DFT results

formula & system & functional & remark & transition-state energy referenced to the reactants at infinite separation [eV] & activation barrier relative to the adsorbed state [eV] & energy of the adsorbed products relative to the separated reactants [eV] & ΔE$_{rxn}$ (separated reactants → separated products) [eV] \\
\hline
amorphous SiO2 with 4.1 OH per nm² & reaction [C7H17NO2Si]H* + MoO2Cl2 → [C7H17NO2Si]MoO2Cl* + HCl at a full inhibitor layer of (3-aminopropyl)triethoxysilane (bound by APTES + H* → SiC7H18NO2* + C2H6O; 1.4 per nm²), 1.45 nm² cell & HSE06-D3(BJ)//r²SCAN+rVV10 & not checked against measurements; one patch of a glass that a learned potential made; the slab has a lower form & 0.33 & 1.42 & -0.19 & 0.19 \\